formula, space group, theory, remark, formation enthalpy [eV/atom]
orthorhombic InN4ScY2, "Cmmm, orthorhombic", SCAN, doubtful: it includes the strain energy of another functional's geometry, -1.50
tetragonal Ge4HfNi2Ti, "P4mm, tetragonal", DFT (LDA), doubtful: it includes the strain energy of another functional's geometry, -0.56
tetragonal CdMgSSe, "I41md, tetragonal", hybrid DFT (HSE06), -, -1.04
trigonal Cu2HfSc2, "P-3m1, trigonal", hybrid DFT (HSE06), -, 0.02
rhombohedral Pd5Sn, "R32, rhombohedral", vdW-DF3-opt2, -, -0.33
hexagonal AlAuZr, "P-6m2, hexagonal", r2SCAN+rVV10, -, -0.68
monoclinic Au4Ga4LaSc2Y, "C2/m, monoclinic", PET-MAD-S 1.6 (machine-learned potential), -, -0.84
CdZn3S3Te, P3m1, DFT (r2SCAN), -, -0.78
tetragonal hafnium germanate (HfGeO4), "I41/amd, tetragonal", SevenNet-l3i5 (machine-learned potential), -, -2.60
LuNi4In, F-43m, LAK, doubtful: it includes the strain energy of another functional's geometry, -0.27
rhombohedral CdPbSSe, "R3m, rhombohedral", DFT-PBEsol, -, -0.52
Ca4MgZnO6, C2/m, PBEsol+D3, -, -2.97
RbKNaP, F-43m, DFT (r2SCAN), -, -0.33
rhombohedral AlO6ScZn3, "R3m, rhombohedral", GAM, doubtful: it includes the strain energy of another functional's geometry, -1.93
tetragonal AgBCuGaO4, "I-4, tetragonal", PBEsol+D3(BJ), doubtful: it includes the strain energy of another functional's geometry, -1.32
tetragonal ClK2NaO, "P4/mbm, tetragonal", DFT (r2SCAN), doubtful, -1.60